| crystal | case | functional | remark | smallest-magnitude principal value of the ³⁹K hyperfine tensor [MHz] | ³⁹K hyperfine coupling, principal component of middle absolute value [MHz] | principal hyperfine constant A of ³⁹K with the greatest absolute value [MHz] |
|---|---|---|---|---|---|---|
| α-quartz SiO2 | K in an interstitial position complexed with a Ga substitutional on Si, charge +1, spin 1/2, about C1 symmetry, nucleus: K with 8 O at 2.42 to 3.07 Å, part of the defect, 3.27 Å from the atom with the most spin | HSE06 | HSE06, which gave the structure, may spread the hole too far; the isotropic part lacks core polarization | -0.09 | -0.26 | -0.28 |